[r2SCAN on HSE06 geometries] diamond cubic Si in Fd-3m, interstitial vanadium (V, which isn't a vacancy), charge +2, spin 3/2, about Td symmetry, nucleus: V with 10 Si at 2.47 to 2.76 Å, part of the defect and with the most spin (remark: transition-metal guests' couplings missed their lab check; the orbital term is left out, and may be large): ⁵¹V isotropic HFCC = -11.2 MHz, b(⁵¹V) (A_∥ = a + 2b) = 0.00 MHz